hexagonal gadolinium metaborate (GdB3O6) (P-6c2) | r²SCAN | net magnetization 0.00 μ_B/atom
orthorhombic AlCa3Sb3 (Pnma) | r2SCAN+rVV10 | net magnetization 0.00 μ_B/atom
rhombohedral CaLa3Rh8 (R3m) | r²SCAN | net magnetization 0.00 μ_B/atom
trigonal Cu2P2Th (P-3m1) | r2SCAN+rVV10 | net magnetization 0.00 μ_B/atom
trigonal HLi2O2Sc (P-3m1) | r²SCAN | net magnetization 0.00 μ_B/atom
rhombohedral CoIr2S3Se (R-3m) | r2SCAN+rVV10 | net magnetization 0.00 μ_B/atom
AlSbO4 (P21/c) | r²SCAN | net magnetization 0.00 μ_B/atom
rhombohedral BiIrTe6 (R-3) | r²SCAN | net magnetization 0.00 μ_B/atom